Task: estimate the r2SCAN meta-GGA result for Hf4Mn7RuTa4 in #215.
Answer: density of states within about 0.4 eV of the Fermi level 0.621 states/eV per atom, spin polarisation near the Fermi level -43.44 %, largest spin moment on one atom 0.466 μB and energy of mixing from HfTaMn2 and HfTaRu2 in the Fm-3m structure -19.47 meV/atom

Q: What does r2SCAN+rVV10 give for a Cu dopant on a Co site (Cu_Co) in BaCoGa6 in #123 (site fraction 1/4)?
A: The density of states within about 0.4 eV of the Fermi level is 0.423 states/eV per atom.

Task: estimate the r2SCAN+SOC result for La substituting for Hf (13-fold site) in Hf5Te4 in I4/m (10% La).
Answer: density of states within about 0.4 eV of the Fermi level 0.642 states/eV per atom

Q: What does WC give for Al3Cr2 in #213?
A: The density of states within about 0.4 eV of the Fermi level is 0.787 states/eV per atom.

Q: What does r2SCAN meta-GGA give for a W dopant on a Ti site (W_Ti) in CuSn4Ti in #124 (site fraction 1/4)?
A: The density of states within about 0.4 eV of the Fermi level is 0.530 states/eV per atom.

Q: What does DFT-LDA give for an Ag dopant on an Ir site (Ag_Ir) in Ga4IrPd3Y2 in #115 (site fraction 1/4)?
A: The density of states within about 0.4 eV of the Fermi level is 0.564 states/eV per atom.

Task: estimate the r2SCAN meta-GGA result for AlLuNY2 in #123.
Answer: density of states within about 0.4 eV of the Fermi level 0.394 states/eV per atom and energy of mixing from Y3AlN and Lu3AlN in the Pm-3m structure 5.767 meV/atom

Q: What does HSE06 hybrid DFT give for InLaPt4 in #216?
A: The density of states within about 0.4 eV of the Fermi level is 0.358 states/eV per atom.

Q: What does r2SCAN meta-GGA give for neutral antisite La on the Al sublattice (La_Al) in Al4Ge2La2Rh in #12 (periodic cell with 36 atoms)?
A: The density of states within about 0.4 eV of the Fermi level is 0.395 states/eV per atom.

Q: What does GGA-PBEsol give for a F dopant on a C site (F_C) (6-fold site) in CN2Nb2V in #156 (site fraction 1/8)?
A: The density of states within about 0.4 eV of the Fermi level is 0.416 states/eV per atom.

Q: What does GGA-PBEsol give for a neutral Sn vacancy defect (Vac_Sn) in AlHf5Sn2 in #15 (periodic cell with 32 atoms)?
A: The density of states within about 0.4 eV of the Fermi level is 0.891 states/eV per atom.

Q: What does GGA-PBEsol give for a Mg dopant on an Ag site (Mg_Ag) in Ag4BaLa3 in #123 (site fraction 1/16)?
A: The density of states within about 0.4 eV of the Fermi level is 0.996 states/eV per atom.